| Crystal | Symmetry | Case | Method | Remark | Result |
|---|---|---|---|---|---|
| orthorhombic ordered Cs0.5Rb0.5S | #26 | - | r2SCAN | - | lowest optical phonon frequency at Γ (imaginary shown as negative) 28.13 cm-1; mean high-frequency relative permittivity 3.519; mean long-wavelength refractive index 1.876 |
| hexagonal magnesium vanadium oxide Mg2V3O8 | #186 | using the Mg2Mo3O8 cell parameters | PBEsol | doubtful: the cells may differ in a second way, such as a distortion that only some of them made, so their differences needn't come from the stated change | lowest optical phonon frequency at Γ (imaginary shown as negative) -67.17 cm-1 |
| orthorhombic Nb-Ru-Mn-Fe compound Nb3Ru6MnFe2 | #71 | - | LDA | - | spin polarisation of the electronic states near the Fermi level -5.59 %; maximum local spin moment 3.294 μB |
| trigonal cobalt bismuth oxide CoBi2O6 | #162 | - | PBEsol+DMFT | - | maximum dynamically screened moment of a d shell in the paramagnetic state 2.824 μB; max. instantaneous d moment 2.866 μB |
| ErCoSi | P4/nmm | - | PBEsol+DMFT | - | maximum dynamically screened moment of a d shell in the paramagnetic state 0.219 μB; max. instantaneous d moment 1.388 μB; mass enhancement m*/m 1.190 |
| WCuAl | P4/nmm | - | BEEF-vdW | - | average DOS within approximately ±0.4 eV of the Fermi level 0.429 states/eV per atom |
| trigonal TaTi3C2As2 | #156 | - | PET-OMat-S (machine-learned potential) | - | formation energy per atom -0.9 eV per atom |
| Mg2PtAg | P4/mmm | - | r2SCAN | - | compression modulus 91 GPa |
| monoclinic AlGaIn2As3P | #8 | +2% equibiaxial strain in (001) | r²SCAN+SOC | - | cell volume per atom 25 Å3/atom |
| tetragonal GaCaSrSbO6 | #82 | - | r²SCAN+D3(BJ) | - | cell volume per atom 12 Å3/atom |
| tetragonal magnesium rhodium gallium silicide Mg2Rh4GaSi | #123 | - | WC | doubtful: it includes the strain energy of another functional's geometry | formation energy per atom -0.7 eV per atom |
| CsCuSe | Cmcm | +2.4% uniaxial strain along [100] | r2SCAN | - | unit-cell parameter a 5.670 angstrom; b lattice parameter 15.38 angstrom; cell parameter along the c axis 5.118 angstrom; ρ 4.098 g/cm^3; average nearest-neighbor distance 2.726 angstrom; shortest Se–X distance (X in the first shell) 2.268 angstrom |
| tetragonal hafnium tin oxide Hf3SnO8 | #121 | +1.2% equibiaxial strain in (001) | r²SCAN+D3(BJ)-ATM | - | lowest optical phonon frequency at Γ (imaginary shown as negative) 47.38 cm-1; mean high-frequency relative permittivity 4.698; mean long-wavelength refractive index 2.167; birefringence Δn (n_e − n_o) -0.109 |
| monoclinic copper chromium indium oxide Cu2CrInO4 | #12 | - | PBEsol+SOC | not the ground state | maximum local spin moment 2.804 μB; maximum absolute m_orb over all atomic sites 0.032 μB |
| tetragonal lithium strontium copper oxide LiSr2CuO4 | #123 | - | HSEsol | - | computed electronic band gap 1.9 eV |
| hexagonal ordered GaTe0.5Se0.5 | #187 | - | optPBE-vdW | without LO-TO splitting | highest-frequency Γ mode without LO–TO splitting 278 cm-1 |